RuCo4Al5 (Cmmm), -2.4% biaxial strain in the (001) plane by r²SCAN → lattice constant a 3.933 Å, lattice constant b 19.66 Å, lattice constant c 2.936 Å, density 6.899 g/cm³, mean distance to the nearest neighbour 2.423 Å, shortest distance from Ru to its first shell of neighbours 2.454 Å
trigonal Nb2Co (P-3m1), at the lattice parameters of Nb2Ru by r²SCAN → density of states within about 0.2 eV of the Fermi level 0.784 states/eV per atom, spin polarisation near the Fermi level 24.05 %, largest spin moment on one atom 1.654 μB
orthorhombic B4P3Bi (Amm2) by SevenNet-l3i5 (machine-learned potential) → bulk modulus 133 GPa
monoclinic Na6AsPS8 (Pm) by PBE0 → computed smallest direct gap 4.191 eV
rhombohedral Co3Ni (R-3m) by MACE-MPA-0 (machine-learned potential) → shear modulus (Hill average) 103.9 GPa, Young's modulus (Hill average) 266.6 GPa, elastic constant C11 369.6 GPa, elastic constant C12 136.8 GPa, elastic constant C13 111.0 GPa, elastic constant C33 384.8 GPa
cubic ZrGa12 (Fm-3m) by HSE → energy of formation 0.29 eV/atom
Zr5CdPb3 (P63/mcm), +1% biaxial strain in the (0001) plane, other dimensions held by GGA-PBEsol → density of states within about 0.4 eV of the Fermi level 0.769 states/eV per atom, energy relative to the unstrained cell 3.218 meV/atom, mean in-plane stress, positive in tension 2.676 GPa
Ge3Se2S (Amm2) by HSE (remark: doubtful: it includes the strain energy of another functional's geometry) → energy of formation -0.12 eV/atom
CaY2O4 (Fd-3m) by r²SCAN → Poisson's ratio (Hill average) 0.319, longitudinal speed of sound in a polycrystal 6.638 km/s, transverse speed of sound in a polycrystal 3.421 km/s, elastic Debye temperature 454.5 K
Ga3AlN3Sb (Pm) by PET-MAD-S 1.6 (machine-learned potential) (remark: without LO-TO splitting) → top optical phonon 782 cm-1
tetragonal Fe4Pt3Ni (I4/mmm) by r²SCAN → net moment 1.73 μB/atom
tetragonal cadmium selenide (P4_2/mnm), under biaxial strain of +4.5% in the (100) plane by mTASK → computed smallest direct gap 2.097 eV; vs experiment: unstrained CdSe (α, P63mc): band gap = 1.74 eV (298 K)